Simulation summary

Calculations on Ti2W2AlC3 (R-3m, no. 166) with r2SCAN yield a shear modulus of 152 GPa and a Young's modulus of 380 GPa. With r2SCAN, we obtain for Zr15WN16 (Cmmm, no. 65) a shear modulus of 157 GPa and a Young's modulus of 393 GPa. Calculations on ReCoB (Pnma, no. 62) with r2SCAN yield a shear modulus of 148 GPa and a Young's modulus of 393 GPa. With r2SCAN+rVV10, we obtain for Li4CaAs2 (R-3m, no. 166) a shear modulus of 38 GPa and a Young's modulus of 88 GPa.